DFT-LDA run on V4WCN4 in P3m1, trigonal finished: density of states within about 0.2 eV of the Fermi level = 0.300 states/eV per atom
DFT (PBEsol) run on GaVS4 in Cmmm, orthorhombic (remark: doubtful) finished: density of states within about 0.2 eV of the Fermi level = 0.390 states/eV per atom
AM05 run on Pt3NiGe2Si2 in Pm, +1.6% biaxial strain in the (010) plane finished: density of states within about 0.2 eV of the Fermi level = 0.310 states/eV per atom
r2SCAN meta-GGA run on WAg in Cmmm, orthorhombic, at a pressure of 7.5 GPa finished: density of states within about 0.2 eV of the Fermi level = 0.624 states/eV per atom, mean Fermi velocity = 5.952 10⁵ m/s
DFT (PBEsol) run on hafnium disilicide in Fddd, orthorhombic finished: density of states within about 0.2 eV of the Fermi level = 0.305 states/eV per atom, shear modulus (Hill average) = 111.2 GPa, Young's modulus (Hill average) = 266.6 GPa, Poisson's ratio (Hill average) = 0.199, longitudinal speed of sound in a polycrystal = 5.981 km/s, transverse speed of sound in a polycrystal = 3.666 km/s
RPBE run on Bi2P2S3 in R-3m, rhombohedral finished: density of states within about 0.2 eV of the Fermi level = 0.252 states/eV per atom
revPBE run on AlTaS4 in Cmmm, orthorhombic, uniaxial strain ∥ [100]: +2%, transverse dimensions constant finished: density of states within about 0.2 eV of the Fermi level = 0.163 states/eV per atom
DFT (PBEsol) run on TaNb2N3 in I4/mmm, tetragonal finished: density of states within about 0.2 eV of the Fermi level = 0.460 states/eV per atom
DFT (PBE) run on rock salt scandium(III) nitride, +1.2% strain applied along the [110] axis finished: density of states within about 0.2 eV of the Fermi level = 0.020 states/eV per atom, energy relative to the unstrained cell = 1.911 meV/atom, uniaxial stress, positive in tension = 4.415 GPa
DFT (PBEsol) run on WMo3N4 in P-3m1, trigonal, -2.25% strain applied along the [0001] axis finished: density of states within about 0.2 eV of the Fermi level = 0.363 states/eV per atom, energy relative to the unstrained cell = 11.93 meV/atom, uniaxial stress, positive in tension = -16.63 GPa
DFT (PBE) run on zirconium(III) nitride in P-6m2, hexagonal finished: density of states within about 0.2 eV of the Fermi level = 0.775 states/eV per atom, energy relative to the P63/mmc structure = 336.7 meV/atom
DFT (PBEsol) run on LiTi3S6 in P-3m1, trigonal finished: density of states within about 0.2 eV of the Fermi level = 0.357 states/eV per atom
GFN1-xTB (tight binding) run on PbGeSi6 in P3m1 finished: density of states within about 0.2 eV of the Fermi level = 0.220 states/eV per atom, shear modulus (Hill average) = 25.96 GPa, Young's modulus (Hill average) = 68.70 GPa, elastic constant C11 = 99.00 GPa, elastic constant C12 = 48.03 GPa, elastic constant C13 = 41.12 GPa
optB88-vdW run on FeCoPtNi in Pmmm, orthorhombic, +0.8% biaxial strain parallel to (010) finished: density of states within about 0.2 eV of the Fermi level = 0.742 states/eV per atom, mean Fermi velocity = 3.570 10⁵ m/s, spin polarisation near the Fermi level = -50.39 %, largest spin moment on one atom = 2.938 μB, energy relative to the unstrained cell = 0.719 meV/atom, mean in-plane stress, positive in tension = 1.184 GPa
DFT (PBE) run on Au4SbAs in P4mm, tetragonal finished: density of states within about 0.2 eV of the Fermi level = 0.428 states/eV per atom
DFT (PBE) run on Nb5C2N3 in Immm, orthorhombic, +2.4% biaxial strain parallel to (001) finished: density of states within about 0.2 eV of the Fermi level = 0.447 states/eV per atom, energy relative to the unstrained cell = 19.92 meV/atom, mean in-plane stress, positive in tension = 12.05 GPa